Calculated properties

Formula, Space group, Theory, Enthalpy of formation [eV atom⁻¹]
RbAsTe₂, "R3m, #160", PBEsol+D3(BJ), -0.4